Calculated properties

With r2SCAN meta-GGA, we obtain for Rb2CsNbO4 (I-4) a volume of 25.4 Å³ per atom. Calculations on Hf3PdCoPtAl3 (P-6) with r2SCAN meta-GGA yield a volume of 16.6 Å³ per atom. Calculations on TaReTe4 (Pmmn) with r²SCAN+rVV10 yield a volume of 26.2 Å³ per atom. Calculations on Zr2Ru3NiSi2Ge (Amm2) with HSE06 hybrid DFT yield a volume of 14.9 Å³ per atom. Calculations on In4GaP4Bi (R3m) (-1% isotropic strain within the (0001) plane) with PET-MAD-S 1.6 (machine-learned potential) yield a volume of 26.3 Å³ per atom. With r2SCAN meta-GGA, we obtain for NaIF (I4/mmm) a volume of 24.0 Å³ per atom. Calculations on HfPd7 (Fm-3m) (under an applied pressure of 6 GPa) with r2SCAN meta-GGA yield a volume of 14.9 Å³ per atom. With optB86b-vdW, we obtain for Rh7Sn3 (C2/m) (under an applied pressure of 9 GPa) a volume of 14.9 Å³ per atom. Calculations on Hf2SSe3 (P3m1) (-3% isotropic strain within the (0001) plane) with rev-vdW-DF2 yield a volume of 23.0 Å³ per atom. Calculations on Sc2Mn3Ga (R-3m) (under an applied pressure of 5 GPa) with r2SCAN meta-GGA yield a volume of 13.9 Å³ per atom. Calculations on Hf2NiSi2 (C2/m) (-1.2% isotropic strain within the (001) plane) with PET-OMat-S (machine-learned potential) yield a volume of 15.4 Å³ per atom. With r2SCAN meta-GGA, we obtain for AuCoO2 (P6_3/mmc) (under uniaxial strain of -2.25% in the [0001] direction) a volume of 10.9 Å³ per atom. Calculations on CsZn4Bi3 (P4/mmm) with r2SCAN meta-GGA yield a volume of 29.9 Å³ per atom. With r2SCAN meta-GGA, we obtain for Hf3Nb2C4 (C2/m) a volume of 13.2 Å³ per atom. With r2SCAN meta-GGA, we obtain for GaAlPAs (Pmm2) a volume of 21.6 Å³ per atom. Calculations on MgSc2Ir (P4/mmm) (-0.5% isotropic strain within the (110) plane) with r2SCAN meta-GGA yield a volume of 20.4 Å³ per atom. With revTPSS, we obtain for MoRu5 (Cmmm) (at 1.5 GPa) a volume of 13.7 Å³ per atom. With DFT (PBEsol), we obtain for Ca2PdIr3Ge2P2 (C2) a volume of 16.8 Å³ per atom. With LAK, we obtain for SrPbCr2O8 (I-4m2) a volume of 15.8 Å³ per atom. Calculations on RaPtCl6 (R-3m) (+0.75% isotropic strain within the (0001) plane) with r2SCAN meta-GGA yield a volume of 27.0 Å³ per atom. Calculations on Pb4SnS3Se2 (I4/mmm) with r2SCAN meta-GGA yield a volume of 27.5 Å³ per atom. With r2SCAN meta-GGA, we obtain for YCu2BiO2Se2 (Cmm2) (at 15 GPa) a volume of 14.8 Å³ per atom. Calculations on lanthanum stannate pyrochlore (under uniaxial strain of -3% in the [001] direction) with DFT (PBEsol) yield a volume of 13.7 Å³ per atom. With DFT (PBEsol), we obtain for MgLa2CoO6 (R-3) (under uniaxial strain of +1.6% in the [0001] direction) a volume of 11.3 Å³ per atom.